Calculated properties

Calculations on cubic Sc2Se4Zn [No. 227] with DFT (r2SCAN) yield a formation enthalpy of -1.64 eV atom⁻¹.
Calculations on Hf9GeSi4 [I4/mcm] with DFT (r2SCAN) yield a formation enthalpy of -0.75 eV atom⁻¹.
Calculations on cubic Ag27Al4Ir [No. 221] with DFT (r2SCAN) yield a formation enthalpy of 0.03 eV atom⁻¹.
With DFT (r2SCAN), we obtain for Zr9C4O2 [P-3c1] a formation enthalpy of -1.28 eV atom⁻¹.
With DFT (r2SCAN), we obtain for monoclinic CaN2W [No. 11] a formation enthalpy of -0.93 eV atom⁻¹.
With DFT (r2SCAN), we obtain for hexagonal AuMo2N3 [No. 187] a formation enthalpy of -0.36 eV atom⁻¹.
With r2SCAN+rVV10, we obtain for monoclinic Ga3InS5 [No. 4] a formation enthalpy of -0.74 eV atom⁻¹.
With r2SCAN+rVV10, we obtain for CaHg3Cd3O6(OH)Cl [C2/m] a formation enthalpy of -1.25 eV atom⁻¹.
With DFT (r2SCAN), we obtain for cubic Hf2N4Si [No. 227] a formation enthalpy of -1.42 eV atom⁻¹.
Calculations on monoclinic Ca3N6Si2Sr2 [No. 15] with DFT (r2SCAN) yield a formation enthalpy of -1.32 eV atom⁻¹.
Calculations on trigonal GeO3Sn [No. 163] with DFT (r2SCAN) yield a formation enthalpy of -1.67 eV atom⁻¹.
With r2SCAN+rVV10, we obtain for InSbO2F4 [P2/c] a formation enthalpy of -2.28 eV atom⁻¹.